DFT results

As1 Au1 Ca1 (P-6m2, no. 187), +4.5% uniaxial strain along [1-100] by PET-MAD-S 1.6 (machine-learned potential) → volume per atom 23.1 Å³/atom